α-aluminium oxide (R-3c, rhombohedral), gallium–vacancy complex (Ga(Al)–V(Al)), charge -2, spin 1/2, about C1 symmetry, nucleus: Al with 6 O at 1.83 to 1.96 Å, 1.86 Å from the atom with the most spin
functional: r2SCAN on HSE06 geometries
remark: the isotropic part lacks core polarization
a_iso(²⁷Al): -23.4 MHz
²⁷Al anisotropic hyperfine constant b (A∥ = a + 2b): 1.05 MHz